Computed values

Formula & Space group & Theory & Result \\
\hline
Rb2YbTe2 & Ibam & r²SCAN+rVV10 & shortest Yb–Te bond length 3.01 angstrom; shortest Rb–Te bond length 3.61 angstrom \\
Ba-Sr-Ca compound Ba₂SrCa₆ & C2/m, #12 & r²SCAN & closest Ca–Ca contact distance 3.83 angstrom; shortest Sr–Ca bond length 3.98 angstrom; shortest Ba–Ca bond length 4.17 angstrom \\
La2FeIr3As4 & P-4m2 & r²SCAN & shortest Ir–As bond length 2.46 angstrom; shortest Fe–As bond length 2.53 angstrom; shortest La–As bond length 3.24 angstrom \\
Ca-Au-Al compound CaAuAl & P6̄2m, #189 & r²SCAN & shortest Au–Al bond length 2.72 angstrom; shortest Ca–Au bond length 3.00 angstrom \\
rubidium thallium tungsten sulfide (RbTlWS₄) & P2₁/m, #11 & r²SCAN+rVV10 & shortest W–S bond length 2.19 angstrom; shortest Tl–S bond length 3.19 angstrom; shortest Rb–S bond length 3.26 angstrom \\
Ta-Ni-Rh compound Ta₂NiRh & I4/mmm, #139 & r²SCAN & shortest Ta–Ni bond length 2.75 angstrom; shortest Ta–Rh bond length 2.75 angstrom \\
Hf-Ni-Rh-Al compound HfNiRhAl & F4̄3m, #216 & r²SCAN & shortest Hf–Ni bond length 2.67 angstrom; shortest Hf–Rh bond length 2.67 angstrom; shortest Ni–Al bond length 2.67 angstrom \\
Ta-V-Os compound Ta₆VOs & I4/mmm, #139 & r²SCAN & shortest Ta–Os bond length 2.76 angstrom; shortest Ta–V bond length 2.76 angstrom; closest Ta–Ta contact distance 2.82 angstrom \\
Li2TlPuCl8 & Cmmm & r²SCAN+rVV10 & shortest Tl–Cl bond length 2.51 angstrom; shortest Li–Cl bond length 2.54 angstrom; shortest Pu–Cl bond length 2.64 angstrom \\
Ce-Co-Al compound CeCoAl & C2/m, #12 & r²SCAN & shortest Ce–Co bond length 2.11 angstrom; shortest Co–Al bond length 2.50 angstrom \\
AgPdAsO₆ & P3̄1c, #163 & r²SCAN & shortest As–O bond length 1.84 angstrom; shortest Pd–O bond length 1.97 angstrom; shortest Ag–O bond length 2.22 angstrom \\
Ca2NiCoO6 & I4/m & r²SCAN+U & shortest Co–O bond length 1.83 angstrom; shortest Ni–O bond length 1.89 angstrom; shortest Ca–O bond length 2.36 angstrom \\
MoAgZn2 & P4/mmm & r²SCAN & closest Ag–Ag contact distance 2.70 angstrom; closest Mo–Mo contact distance 2.70 angstrom; closest Zn–Zn contact distance 2.70 angstrom \\
Mg-Ni-Ga compound Mg₃Ni₂Ga₃ & Cmcm, #63 & r²SCAN & shortest Ni–Ga bond length 2.34 angstrom; shortest Mg–Ni bond length 2.75 angstrom; shortest Mg–Ga bond length 2.81 angstrom \\
Sc-Ag-Au-Ga compound ScAgAuGa & F4̄3m, #216 & r²SCAN & shortest Ag–Ga bond length 2.84 angstrom; shortest Sc–Ag bond length 2.84 angstrom; shortest Sc–Au bond length 2.84 angstrom \\
Y-Ir-In compound YIrIn & P6̄2m, #189 & r²SCAN & shortest Ir–In bond length 2.75 angstrom; shortest Y–Ir bond length 3.01 angstrom \\